When H_i in low-density a-InGaZnO$_4$ (ρ = 5.53 g/cm³) (q = -1, O–H group with O–Ga = 1.90, 1.97 Å and H···O = 1.56 Å to the next O) is calculated with DFT-r2SCAN (remark: a learned potential made the glass; this method's wavenumbers just missed their lab check), the O-H stretching vibration wavenumber without anharmonic correction is 2631 cm-1, the d(O–H) is 1.021 Å and the Bader atomic charge of H is 0.63 e.